crystal  system  functional  remark  result
free-standing Hf0.5Zr0.5O2 slab (parent phase: monoclinic P21/c, orientation: (100), cation layers: 6)  Hf and Zr in alternate planes, with 2 H2O taken up on each face per 27 Å² cell  PBEsol on r²SCAN+rVV10 geometries  the same calculation in r2SCAN+rVV10 missed its lab check  specific surface energy (mean of both faces, relative to the crystal and free H2O at 0 K) -0.25 J/m2; [E(slab + n H2O) − E(bare slab) − n E(H2O)]/n -1.665 eV
free-standing ZrO2 slab (parent phase: monoclinic P21/c, orientation: (100), cation layers: 6)  with 2 NH3 taken up on each face per 28 Å² cell  r²SCAN+rVV10  not checked against measurements  specific surface energy (mean of both faces, relative to the crystal and free NH3 at 0 K) 0.46 J/m2; E − E_ref (ref.: bulk monoclinic P21/c with isolated NH3 at 0 K) 132.4 meV per cation; [E(slab + n NH3) − E(bare slab) − n E(NH3)]/n -1.289 eV
free-standing HfO2 slab (parent phase: monoclinic P21/c, orientation: (111), cation layers: 5)  with 2 H2O taken up on each face per 49 Å² cell  r²SCAN on r²SCAN+rVV10 geometries  the same calculation in r2SCAN+rVV10 missed its lab check  specific surface energy (mean of both faces, relative to the crystal and free H2O at 0 K) 0.38 J/m2; [E(slab + n H2O) − E(bare slab) − n E(H2O)]/n -1.684 eV